orthorhombic ZnSeO4 (zinc selenate) [Cmcm] | r²SCAN | elastic constant (C11): 194 GPa | elastic constant (C12): 59.4 GPa | elastic constant (C13): 44.2 GPa | elastic constant (C22): 108 GPa | elastic constant (C23): 39.7 GPa | elastic constant (C33): 87.7 GPa
tetragonal Pd3Zr2Sc [P4/mmm] | r²SCAN | field gradient Vzz (Sc): -0.08 ×10²¹ V/m² | field gradient's asymmetry (Sc): 0.00 | quadrupole coupling size (Sc): 0.419 MHz | highest NQR line (Sc): 0.090 MHz | field gradient Vzz (Zr): -0.33 ×10²¹ V/m² | field gradient's asymmetry (Zr): 0.00